Relaxed structures from a DFT study of Cl substituting for Cu at the Σ5 (310)[001] symmetric tilt grain boundary in fcc Cu; one Cl atom per 0.20 nm² of boundary, pulled along its normal at 0 K with the lateral lattice held, 40-site bicrystal 3.6 Å across at its narrowest with boundaries 12 Å apart

They can include metastable forms, forms that only their symmetry keeps from distorting, and reference structures, such as a clean host or a free molecule. Many lattices were held, and may come from another functional. Learned potentials proposed many of the starting structures, and made any amorphous part.

A periodic cell (2 Cl and 38 Cu atoms), relaxed in r2SCAN with the lattice held, which leaves a compressive stress of 5.4 GPa along z:
40
Lattice="3.5828 0 0 0 5.6649 0 0 0 23.3143" pbc="T T T"
Cu 2.656 5.207 0.461
Cu 0.809 3.411 1.224
Cu 2.637 1.704 1.646
Cu 0.837 0.035 2.185
Cu 2.634 4.006 2.756
Cu 0.84 2.265 3.333
Cu 2.626 0.577 3.874
Cu 0.849 4.545 4.407
Cu 2.636 2.833 4.969
Cu 0.84 1.121 5.53
Cu 2.647 5.089 6.063
Cu 0.85 3.401 6.604
Cu 2.639 1.66 7.182
Cu 0.854 5.63 7.752
Cu 2.637 3.962 8.291
Cu 0.882 2.255 8.712
Cu 2.619 0.459 9.476
Cu 0.858 4.542 9.973
Cl 3.535 2.206 10.798
Cu 2.629 4.542 11.621
Cu 0.868 0.459 12.118
Cu 2.604 2.256 12.882
Cu 0.85 3.962 13.303
Cu 2.632 5.631 13.842
Cu 0.847 1.66 14.413
Cu 2.637 3.401 14.991
Cu 0.84 5.089 15.531
Cu 2.647 1.121 16.064
Cu 0.851 2.833 16.626
Cu 2.637 4.546 17.187
Cu 0.861 0.577 17.72
Cu 2.647 2.266 18.261
Cu 0.853 4.007 18.838
Cu 2.65 0.036 19.409
Cu 0.85 1.705 19.948
Cu 2.678 3.412 20.369
Cu 0.83 5.207 21.133
Cu 2.651 1.124 21.63
Cl 1.746 3.459 22.454
Cu 0.835 1.123 23.279

A periodic cell (2 Cl and 38 Cu atoms), relaxed in r2SCAN with the lattice held, which leaves a tensile stress of 0.2 GPa along z:
40
Lattice="3.5828 0 0 0 5.6649 0 0 0 24.0137" pbc="T T T"
Cu 2.655 5.151 0.524
Cu 0.834 3.356 1.275
Cu 2.646 1.654 1.717
Cu 0.843 5.659 2.262
Cu 2.646 3.966 2.847
Cu 0.846 2.239 3.437
Cu 2.63 0.554 3.995
Cu 0.853 4.531 4.543
Cu 2.638 2.828 5.116
Cu 0.84 1.125 5.691
Cu 2.645 5.102 6.239
Cu 0.847 3.417 6.796
Cu 2.63 1.692 7.386
Cu 0.851 5.663 7.972
Cu 2.63 4.003 8.518
Cu 0.86 2.302 8.958
Cu 2.622 0.508 9.71
Cu 0.859 4.599 10.263
Cl 3.534 2.236 11.122
Cu 2.627 4.601 11.98
Cu 0.864 0.51 12.532
Cu 2.627 2.306 13.284
Cu 0.857 4.007 13.724
Cu 2.636 0.002 14.27
Cu 0.857 1.696 14.856
Cu 2.64 3.422 15.447
Cu 0.842 5.107 16.003
Cu 2.648 1.13 16.552
Cu 0.85 2.834 17.126
Cu 2.635 4.537 17.7
Cu 0.858 0.56 18.248
Cu 2.642 2.245 18.805
Cu 0.842 3.971 19.395
Cu 2.646 5.664 19.981
Cu 0.842 1.66 20.526
Cu 2.654 3.361 20.967
Cu 0.834 5.155 21.718
Cu 2.653 1.064 22.27
Cl 1.744 3.424 23.127
Cu 0.836 1.06 23.986

A periodic cell (2 Cl and 38 Cu atoms), relaxed in r2SCAN with the lattice held, which leaves a tensile stress of 4.7 GPa along z:
40
Lattice="3.5828 0 0 0 5.6649 0 0 0 24.7131" pbc="T T T"
Cu 2.656 5.102 0.589
Cu 0.859 3.313 1.329
Cu 2.66 1.615 1.79
Cu 0.853 5.627 2.339
Cu 2.659 3.936 2.94
Cu 0.857 2.224 3.541
Cu 2.64 0.542 4.114
Cu 0.861 4.528 4.68
Cu 2.645 2.835 5.265
Cu 0.846 1.143 5.848
Cu 2.649 5.13 6.412
Cu 0.849 3.448 6.987
Cu 2.628 1.735 7.588
Cu 0.851 0.045 8.189
Cu 2.628 4.058 8.738
Cu 0.846 2.36 9.199
Cu 2.63 0.569 9.94
Cu 0.865 4.661 10.544
Cl 3.535 2.278 11.444
Cu 2.629 4.66 12.342
Cu 0.863 0.569 12.948
Cu 2.648 2.358 13.687
Cu 0.865 4.055 14.147
Cu 2.642 0.043 14.697
Cu 0.865 1.736 15.298
Cu 2.645 3.448 15.899
Cu 0.846 5.13 16.472
Cu 2.649 1.144 17.036
Cu 0.85 2.837 17.621
Cu 2.633 4.53 18.206
Cu 0.853 0.545 18.77
Cu 2.637 2.227 19.344
Cu 0.834 3.94 19.944
Cu 2.639 5.631 20.545
Cu 0.833 1.619 21.095
Cu 2.635 3.317 21.556
Cu 0.835 5.105 22.295
Cu 2.654 1.013 22.901
Cl 1.746 3.393 23.799
Cu 0.837 1.011 24.697

A periodic cell (2 Cl and 38 Cu atoms), relaxed in r2SCAN with the lattice held, which leaves a tensile stress of 8.3 GPa along z:
40
Lattice="3.5828 0 0 0 5.6649 0 0 0 25.4126" pbc="T T T"
Cu 0.835 0.974 0.009
Cu 2.652 5.056 0.669
Cu 0.87 3.276 1.393
Cu 2.665 1.581 1.869
Cu 0.856 5.598 2.423
Cu 2.663 3.906 3.041
Cu 0.86 2.205 3.65
Cu 2.643 0.528 4.236
Cu 0.861 4.52 4.816
Cu 2.645 2.836 5.411
Cu 0.846 1.151 6.005
Cu 2.647 5.144 6.585
Cu 0.847 3.465 7.171
Cu 2.626 1.765 7.78
Cu 0.85 0.074 8.398
Cu 2.624 4.09 8.952
Cu 0.835 2.396 9.428
Cu 2.635 0.616 10.153
Cu 0.869 4.697 10.81
Cl 3.541 2.307 11.762
Cu 2.626 4.701 12.715
Cu 0.86 0.619 13.375
Cu 2.661 2.4 14.099
Cu 0.872 4.094 14.574
Cu 2.646 0.077 15.128
Cu 0.87 1.768 15.746
Cu 2.65 3.47 16.355
Cu 0.85 5.147 16.942
Cu 2.65 1.155 17.521
Cu 0.851 2.839 18.116
Cu 2.635 4.523 18.71
Cu 0.854 0.53 19.29
Cu 2.636 2.208 19.877
Cu 0.832 3.909 20.486
Cu 2.639 5.6 21.104
Cu 0.83 1.583 21.659
Cu 2.624 3.276 22.133
Cu 0.843 5.056 22.857
Cu 2.659 0.973 23.519
Cl 1.745 3.367 24.47

A periodic cell (2 Cl and 38 Cu atoms), relaxed in r2SCAN with the lattice held, which leaves a tensile stress of 9.5 GPa along z:
40
Lattice="3.5828 0 0 0 5.6649 0 0 0 26.112" pbc="T T T"
Cu 0.845 1.213 0.101
Cu 2.662 5.324 0.812
Cu 0.885 3.563 1.489
Cu 2.678 1.861 2.007
Cu 0.873 0.204 2.547
Cu 2.677 4.172 3.179
Cu 0.878 2.48 3.777
Cu 2.664 0.799 4.379
Cu 0.88 4.792 4.961
Cu 2.667 3.104 5.567
Cu 0.872 1.42 6.157
Cu 2.669 5.411 6.751
Cu 0.872 3.736 7.33
Cu 2.659 2.035 7.943
Cu 0.877 0.33 8.579
Cu 2.659 4.345 9.16
Cu 0.868 2.666 9.601
Cu 2.662 0.911 10.286
Cu 0.895 4.934 11.038
Cl 3.156 2.312 12.186
Cu 2.642 4.463 13.141
Cu 0.875 0.352 13.845
Cu 2.68 2.114 14.533
Cu 0.89 3.816 15.047
Cu 2.667 5.472 15.585
Cu 0.889 1.502 16.218
Cu 2.672 3.195 16.818
Cu 0.875 4.874 17.418
Cu 2.674 0.881 18
Cu 0.878 2.567 18.606
Cu 2.666 4.25 19.197
Cu 0.88 0.257 19.791
Cu 2.667 1.932 20.369
Cu 0.872 3.632 20.983
Cu 2.673 5.336 21.621
Cu 0.872 1.321 22.201
Cu 2.665 3 22.64
Cu 0.877 4.752 23.329
Cu 2.693 0.734 24.072
Cl 1.332 3.358 25.248

A periodic cell (2 Cl and 38 Cu atoms), relaxed in PBEsol with the lattice held, which leaves a compressive stress of 4.5 GPa along z:
40
Lattice="3.5692 0 0 0 5.6434 0 0 0 23.2259" pbc="T T T"
Cu 2.678 5.169 0.421
Cu 0.823 3.397 1.189
Cu 2.648 1.693 1.618
Cu 0.857 0.026 2.159
Cu 2.638 3.984 2.727
Cu 0.85 2.252 3.303
Cu 2.631 0.57 3.846
Cu 0.852 4.522 4.38
Cu 2.632 2.818 4.941
Cu 0.852 1.114 5.503
Cu 2.631 5.066 6.037
Cu 0.85 3.385 6.58
Cu 2.638 1.653 7.156
Cu 0.857 5.611 7.724
Cu 2.648 3.944 8.265
Cu 0.823 2.24 8.694
Cu 2.678 0.467 9.462
Cu 0.874 4.517 9.927
Cl 1.786 2.228 10.748
Cu 2.697 4.517 11.568
Cu 0.893 0.468 12.033
Cu 2.748 2.24 12.803
Cu 0.923 3.945 13.231
Cu 2.714 5.611 13.772
Cu 0.933 1.653 14.34
Cu 2.721 3.385 14.916
Cu 0.94 5.067 15.459
Cu 2.719 1.115 15.993
Cu 0.939 2.819 16.554
Cu 2.719 4.523 17.116
Cu 0.94 0.571 17.65
Cu 2.721 2.253 18.193
Cu 0.933 3.984 18.769
Cu 2.714 0.026 19.337
Cu 0.923 1.693 19.878
Cu 2.748 3.398 20.306
Cu 0.894 5.169 21.075
Cu 2.697 1.119 21.54
Cl 1.787 3.408 22.361
Cu 0.874 1.119 23.181

A periodic cell (2 Cl and 38 Cu atoms), relaxed in PBEsol with the lattice held, which leaves a tensile stress of 1.2 GPa along z:
40
Lattice="3.5692 0 0 0 5.6434 0 0 0 23.9227" pbc="T T T"
Cu 2.68 5.121 0.483
Cu 0.858 3.348 1.245
Cu 2.664 1.65 1.689
Cu 0.874 5.636 2.236
Cu 2.663 3.952 2.821
Cu 0.87 2.233 3.41
Cu 2.651 0.554 3.968
Cu 0.873 4.515 4.517
Cu 2.653 2.82 5.091
Cu 0.873 1.125 5.665
Cu 2.651 5.085 6.214
Cu 0.87 3.407 6.772
Cu 2.663 1.688 7.361
Cu 0.874 0.003 7.946
Cu 2.664 3.991 8.493
Cu 0.858 2.292 8.938
Cu 2.68 0.52 9.698
Cu 0.873 4.575 10.219
Cl 1.778 2.252 11.071
Cu 2.682 4.574 11.924
Cu 0.874 0.519 12.445
Cu 2.697 2.291 13.206
Cu 0.89 3.99 13.65
Cu 2.681 0.004 14.198
Cu 0.892 1.688 14.782
Cu 2.685 3.407 15.371
Cu 0.904 5.086 15.929
Cu 2.682 1.125 16.479
Cu 0.902 2.82 17.052
Cu 2.682 4.516 17.626
Cu 0.904 0.555 18.175
Cu 2.685 2.234 18.734
Cu 0.893 3.952 19.323
Cu 2.681 5.637 19.906
Cu 0.891 1.65 20.455
Cu 2.697 3.349 20.899
Cu 0.874 5.121 21.66
Cu 2.682 1.065 22.18
Cl 1.778 3.387 23.033
Cu 0.872 1.066 23.885

A periodic cell (2 Cl and 38 Cu atoms), relaxed in PBEsol with the lattice held, which leaves a tensile stress of 5.7 GPa along z:
40
Lattice="3.5692 0 0 0 5.6434 0 0 0 24.6194" pbc="T T T"
Cu 2.685 5.067 0.554
Cu 0.89 3.299 1.301
Cu 2.684 1.604 1.763
Cu 0.892 5.598 2.316
Cu 2.686 3.914 2.918
Cu 0.892 2.208 3.516
Cu 2.672 0.533 4.09
Cu 0.894 4.502 4.656
Cu 2.675 2.815 5.241
Cu 0.895 1.129 5.825
Cu 2.672 5.097 6.391
Cu 0.891 3.422 6.965
Cu 2.686 1.716 7.564
Cu 0.892 0.032 8.165
Cu 2.684 4.026 8.718
Cu 0.889 2.331 9.18
Cu 2.686 0.563 9.928
Cu 0.877 4.619 10.504
Cl 1.775 2.275 11.395
Cu 2.676 4.625 12.284
Cu 0.867 0.569 12.864
Cu 2.663 2.337 13.611
Cu 0.869 4.031 14.072
Cu 2.661 0.037 14.626
Cu 0.867 1.721 15.227
Cu 2.661 3.426 15.826
Cu 0.881 5.101 16.4
Cu 2.659 1.132 16.966
Cu 0.878 2.818 17.55
Cu 2.658 4.504 18.135
Cu 0.881 0.535 18.701
Cu 2.661 2.21 19.275
Cu 0.867 3.915 19.873
Cu 2.661 5.6 20.475
Cu 0.868 1.605 21.029
Cu 2.663 3.299 21.49
Cu 0.867 5.067 22.235
Cu 2.676 1.01 22.816
Cl 1.775 3.359 23.706
Cu 0.877 1.012 24.596

A periodic cell (2 Cl and 38 Cu atoms), relaxed in PBEsol with the lattice held, which leaves a tensile stress of 9.4 GPa along z:
40
Lattice="3.5692 0 0 0 5.6434 0 0 0 25.3162" pbc="T T T"
Cu 2.69 5.025 0.63
Cu 0.915 3.263 1.363
Cu 2.701 1.572 1.839
Cu 0.907 5.571 2.398
Cu 2.704 3.887 3.015
Cu 0.909 2.191 3.623
Cu 2.689 0.519 4.211
Cu 0.912 4.495 4.791
Cu 2.693 2.817 5.386
Cu 0.912 1.138 5.98
Cu 2.69 5.113 6.561
Cu 0.91 3.441 7.148
Cu 2.704 1.746 7.757
Cu 0.907 0.062 8.374
Cu 2.701 4.06 8.933
Cu 0.915 2.37 9.409
Cu 2.69 0.608 10.139
Cu 0.882 4.657 10.778
Cl 1.78 2.29 11.716
Cu 2.669 4.648 12.653
Cu 0.862 0.599 13.288
Cu 2.636 2.363 14.021
Cu 0.85 4.053 14.499
Cu 2.644 0.055 15.056
Cu 0.847 1.739 15.673
Cu 2.641 3.434 16.282
Cu 0.861 5.106 16.869
Cu 2.639 1.13 17.449
Cu 0.858 2.809 18.044
Cu 2.639 4.488 18.639
Cu 0.861 0.513 19.219
Cu 2.641 2.185 19.807
Cu 0.847 3.88 20.415
Cu 2.644 5.564 21.032
Cu 0.85 1.566 21.59
Cu 2.636 3.256 22.068
Cu 0.862 5.019 22.799
Cu 2.669 0.971 23.435
Cl 1.772 3.335 24.374
Cu 0.882 0.976 25.31

A periodic cell (2 Cl and 38 Cu atoms), relaxed in PBEsol with the lattice held, which leaves a tensile stress of 11.9 GPa along z:
40
Lattice="3.5692 0 0 0 5.6434 0 0 0 26.013" pbc="T T T"
Cu 0.893 0.986 0.042
Cu 2.696 5.012 0.729
Cu 0.933 3.258 1.44
Cu 2.716 1.569 1.93
Cu 0.92 5.568 2.492
Cu 2.718 3.88 3.126
Cu 0.926 2.19 3.739
Cu 2.705 0.517 4.337
Cu 0.926 4.495 4.928
Cu 2.709 2.818 5.531
Cu 0.926 1.142 6.135
Cu 2.706 5.119 6.726
Cu 0.926 3.447 7.323
Cu 2.719 1.758 7.937
Cu 0.92 0.069 8.571
Cu 2.717 4.068 9.134
Cu 0.934 2.38 9.623
Cu 2.698 0.626 10.333
Cu 0.894 4.651 11.02
Cl 1.789 2.283 12.039
Cu 2.663 4.638 13.05
Cu 0.86 0.614 13.735
Cu 2.623 2.369 14.448
Cu 0.84 4.057 14.937
Cu 2.637 0.059 15.499
Cu 0.838 1.747 16.132
Cu 2.631 3.438 16.746
Cu 0.851 5.11 17.343
Cu 2.63 1.133 17.935
Cu 0.846 2.809 18.538
Cu 2.629 4.486 19.141
Cu 0.851 0.508 19.733
Cu 2.63 2.181 20.331
Cu 0.838 3.871 20.944
Cu 2.636 5.56 21.578
Cu 0.839 1.561 22.14
Cu 2.622 3.249 22.629
Cu 0.859 5.004 23.341
Cu 2.662 0.979 24.029
Cl 1.775 3.345 25.043

A periodic cell (2 Cl and 38 Cu atoms), relaxed in PBEsol with the lattice held, which leaves a tensile stress of 12.3 GPa along z:
40
Lattice="3.5692 0 0 0 5.6434 0 0 0 26.1872" pbc="T T T"
Cu 0.913 0.991 0.069
Cu 2.712 5.005 0.758
Cu 0.949 3.255 1.466
Cu 2.733 1.566 1.958
Cu 0.935 5.563 2.52
Cu 2.734 3.874 3.158
Cu 0.942 2.184 3.772
Cu 2.722 0.512 4.371
Cu 0.942 4.49 4.963
Cu 2.725 2.813 5.569
Cu 0.941 1.136 6.174
Cu 2.72 5.115 6.767
Cu 0.941 3.442 7.365
Cu 2.733 1.752 7.98
Cu 0.933 0.062 8.619
Cu 2.73 4.06 9.179
Cu 0.948 2.372 9.671
Cu 2.708 0.622 10.379
Cu 0.907 4.635 11.07
Cl 1.785 2.28 12.116
Cu 2.656 4.628 13.161
Cu 0.856 0.613 13.853
Cu 2.617 2.365 14.556
Cu 0.834 4.053 15.049
Cu 2.631 0.057 15.613
Cu 0.832 1.747 16.249
Cu 2.624 3.437 16.863
Cu 0.844 5.109 17.462
Cu 2.623 1.132 18.056
Cu 0.839 2.809 18.659
Cu 2.622 4.486 19.265
Cu 0.843 0.508 19.858
Cu 2.623 2.182 20.457
Cu 0.83 3.87 21.071
Cu 2.629 5.56 21.708
Cu 0.831 1.564 22.269
Cu 2.614 3.254 22.764
Cu 0.853 5.006 23.471
Cu 2.652 0.992 24.159
Cl 1.788 3.325 25.206

A periodic cell (2 Cl and 38 Cu atoms), relaxed in RPBE with the lattice held, which leaves a compressive stress of 4.0 GPa along z:
40
Lattice="3.6801 0 0 0 5.8187 0 0 0 23.9472" pbc="T T T"
Cu 2.759 5.345 0.48
Cu 0.86 3.496 1.255
Cu 2.736 1.744 1.684
Cu 0.889 0.027 2.243
Cu 2.729 4.105 2.825
Cu 0.883 2.318 3.418
Cu 2.719 0.586 3.975
Cu 0.887 4.66 4.522
Cu 2.721 2.903 5.098
Cu 0.887 1.146 5.674
Cu 2.719 5.22 6.221
Cu 0.883 3.487 6.779
Cu 2.729 1.702 7.371
Cu 0.89 5.779 7.953
Cu 2.737 4.062 8.512
Cu 0.86 2.311 8.944
Cu 2.761 0.461 9.715
Cu 0.899 4.67 10.236
Cl 1.839 2.245 11.085
Cu 2.775 4.671 11.935
Cu 0.914 0.463 12.453
Cu 2.814 2.315 13.226
Cu 0.938 4.065 13.658
Cu 2.785 5.782 14.216
Cu 0.946 1.704 14.798
Cu 2.791 3.49 15.391
Cu 0.955 5.224 15.948
Cu 2.788 1.149 16.496
Cu 0.954 2.906 17.071
Cu 2.788 4.663 17.647
Cu 0.955 0.589 18.194
Cu 2.791 2.322 18.752
Cu 0.945 4.107 19.345
Cu 2.784 0.029 19.926
Cu 0.938 1.747 20.486
Cu 2.815 3.498 20.918
Cu 0.913 5.346 21.688
Cu 2.775 1.136 22.21
Cl 1.83 3.56 23.057
Cu 0.898 1.137 23.909

A periodic cell (2 Cl and 38 Cu atoms), relaxed in RPBE with the lattice held, which leaves a tensile stress of 0.2 GPa along z:
40
Lattice="3.6801 0 0 0 5.8187 0 0 0 24.6656" pbc="T T T"
Cu 2.766 5.292 0.547
Cu 0.898 3.447 1.31
Cu 2.757 1.701 1.76
Cu 0.909 5.812 2.323
Cu 2.757 4.071 2.922
Cu 0.907 2.3 3.527
Cu 2.742 0.569 4.1
Cu 0.911 4.653 4.664
Cu 2.745 2.905 5.251
Cu 0.911 1.157 5.839
Cu 2.743 5.241 6.402
Cu 0.907 3.509 6.976
Cu 2.757 1.738 7.581
Cu 0.91 5.817 8.18
Cu 2.757 4.109 8.743
Cu 0.899 2.363 9.192
Cu 2.765 0.518 9.956
Cu 0.9 4.732 10.532
Cl 1.835 2.28 11.417
Cu 2.769 4.734 12.303
Cu 0.904 0.519 12.879
Cu 2.772 2.365 13.643
Cu 0.913 4.112 14.092
Cu 2.76 0.001 14.655
Cu 0.913 1.741 15.254
Cu 2.763 3.512 15.859
Cu 0.927 5.243 16.433
Cu 2.759 1.16 16.997
Cu 0.924 2.907 17.584
Cu 2.758 4.656 18.171
Cu 0.927 0.572 18.735
Cu 2.762 2.303 19.309
Cu 0.912 4.073 19.913
Cu 2.76 5.814 20.512
Cu 0.912 1.702 21.076
Cu 2.771 3.45 21.525
Cu 0.904 5.294 22.288
Cu 2.768 1.079 22.865
Cl 1.834 3.532 23.75
Cu 0.901 1.078 24.636

A periodic cell (2 Cl and 38 Cu atoms), relaxed in RPBE with the lattice held, which leaves a tensile stress of 3.6 GPa along z:
40
Lattice="3.6801 0 0 0 5.8187 0 0 0 25.384" pbc="T T T"
Cu 2.772 5.234 0.62
Cu 0.932 3.397 1.368
Cu 2.779 1.654 1.833
Cu 0.929 5.773 2.402
Cu 2.781 4.033 3.019
Cu 0.93 2.276 3.633
Cu 2.765 0.548 4.222
Cu 0.933 4.639 4.803
Cu 2.769 2.9 5.4
Cu 0.933 1.162 5.998
Cu 2.765 5.253 6.578
Cu 0.93 3.525 7.167
Cu 2.781 1.767 7.782
Cu 0.929 0.029 8.398
Cu 2.779 4.147 8.966
Cu 0.931 2.404 9.433
Cu 2.773 0.567 10.183
Cu 0.907 4.779 10.816
Cl 1.834 2.306 11.747
Cu 2.769 4.785 12.676
Cu 0.905 0.573 13.311
Cu 2.746 2.41 14.061
Cu 0.899 4.153 14.527
Cu 2.749 0.035 15.094
Cu 0.897 1.774 15.712
Cu 2.747 3.532 16.326
Cu 0.913 5.261 16.915
Cu 2.745 1.169 17.495
Cu 0.909 2.908 18.093
Cu 2.745 4.647 18.691
Cu 0.913 0.556 19.27
Cu 2.748 2.284 19.86
Cu 0.897 4.042 20.474
Cu 2.75 5.781 21.091
Cu 0.899 1.663 21.658
Cu 2.747 3.408 22.124
Cu 0.905 5.244 22.877
Cu 2.77 1.033 23.507
Cl 1.844 3.503 24.437
Cu 0.907 1.022 25.367

A periodic cell (2 Cl and 38 Cu atoms), relaxed in RPBE with the lattice held, which leaves a tensile stress of 6.2 GPa along z:
40
Lattice="3.6801 0 0 0 5.8187 0 0 0 26.1024" pbc="T T T"
Cu 0.907 0.981 0.018
Cu 2.771 5.179 0.711
Cu 0.946 3.354 1.443
Cu 2.788 1.615 1.921
Cu 0.935 5.738 2.494
Cu 2.789 3.997 3.128
Cu 0.939 2.25 3.751
Cu 2.774 0.524 4.351
Cu 0.941 4.623 4.947
Cu 2.779 2.891 5.554
Cu 0.941 1.16 6.161
Cu 2.773 5.258 6.756
Cu 0.939 3.533 7.358
Cu 2.789 1.786 7.981
Cu 0.934 0.046 8.614
Cu 2.787 4.168 9.185
Cu 0.945 2.427 9.666
Cu 2.768 0.6 10.403
Cu 0.905 4.799 11.088
Cl 1.815 2.327 12.074
Cu 2.765 4.829 13.071
Cu 0.901 0.632 13.761
Cu 2.726 2.458 14.494
Cu 0.885 4.198 14.973
Cu 2.738 0.076 15.545
Cu 0.883 1.817 16.18
Cu 2.733 3.565 16.802
Cu 0.898 5.289 17.404
Cu 2.731 1.191 17.998
Cu 0.894 2.923 18.605
Cu 2.731 4.655 19.213
Cu 0.899 0.557 19.807
Cu 2.733 2.282 20.41
Cu 0.884 4.03 21.032
Cu 2.739 5.769 21.666
Cu 0.885 1.647 22.236
Cu 2.727 3.389 22.717
Cu 0.904 5.215 23.456
Cu 2.767 1.017 24.137
Cl 1.861 3.486 25.125

A periodic cell (2 Cl and 38 Cu atoms), relaxed in RPBE with the lattice held, which leaves a tensile stress of 6.0 GPa along z:
40
Lattice="3.6801 0 0 0 5.8187 0 0 0 26.4616" pbc="T T T"
Cu 0.921 0.728 0.061
Cu 2.778 4.886 0.844
Cu 0.936 3.086 1.539
Cu 2.776 1.359 1.975
Cu 0.933 5.482 2.571
Cu 2.775 3.726 3.219
Cu 0.931 1.977 3.84
Cu 2.769 0.254 4.426
Cu 0.93 4.351 5.03
Cu 2.769 2.618 5.628
Cu 0.93 0.882 6.241
Cu 2.766 4.979 6.834
Cu 0.927 3.251 7.446
Cu 2.771 1.513 8.051
Cu 0.923 5.584 8.688
Cu 2.769 3.878 9.244
Cu 0.928 2.126 9.767
Cu 2.759 0.325 10.444
Cu 0.901 4.596 11.193
Cl 1.182 2.4 12.146
Cu 2.751 5.092 13.291
Cu 0.895 0.933 14.074
Cu 2.737 2.733 14.77
Cu 0.897 4.46 15.205
Cu 2.74 0.337 15.8
Cu 0.898 2.093 16.45
Cu 2.742 3.842 17.07
Cu 0.904 5.565 17.656
Cu 2.743 1.468 18.26
Cu 0.904 3.201 18.859
Cu 2.743 4.937 19.471
Cu 0.907 0.84 20.064
Cu 2.746 2.568 20.676
Cu 0.902 4.307 21.281
Cu 2.749 0.235 21.918
Cu 0.903 1.942 22.473
Cu 2.744 3.693 22.998
Cu 0.914 5.495 23.674
Cu 2.773 1.226 24.419
Cl 2.483 3.42 25.378

A periodic cell (2 Cl and 38 Cu atoms), relaxed in RPBE with the lattice held, which leaves a tensile stress of 6.7 GPa along z:
40
Lattice="3.6801 0 0 0 5.8187 0 0 0 26.282" pbc="T T T"
Cu 0.905 0.969 0.035
Cu 2.769 5.158 0.74
Cu 0.946 3.336 1.468
Cu 2.787 1.599 1.948
Cu 0.933 5.722 2.521
Cu 2.788 3.98 3.16
Cu 0.939 2.234 3.785
Cu 2.772 0.51 4.388
Cu 0.939 4.609 4.986
Cu 2.777 2.879 5.594
Cu 0.94 1.148 6.205
Cu 2.772 5.245 6.803
Cu 0.938 3.52 7.406
Cu 2.787 1.775 8.031
Cu 0.931 0.035 8.669
Cu 2.784 4.156 9.238
Cu 0.944 2.416 9.724
Cu 2.765 0.591 10.458
Cu 0.903 4.782 11.148
Cl 1.791 2.318 12.154
Cu 2.762 4.833 13.176
Cu 0.899 0.644 13.879
Cu 2.722 2.468 14.607
Cu 0.881 4.207 15.087
Cu 2.735 0.084 15.661
Cu 0.88 1.825 16.3
Cu 2.729 3.572 16.924
Cu 0.895 5.296 17.527
Cu 2.728 1.197 18.124
Cu 0.89 2.929 18.733
Cu 2.729 4.66 19.345
Cu 0.896 0.562 19.94
Cu 2.73 2.287 20.545
Cu 0.881 4.034 21.17
Cu 2.736 5.774 21.808
Cu 0.882 1.652 22.376
Cu 2.723 3.393 22.864
Cu 0.903 5.219 23.598
Cu 2.766 1.027 24.29
Cl 1.883 3.485 25.292
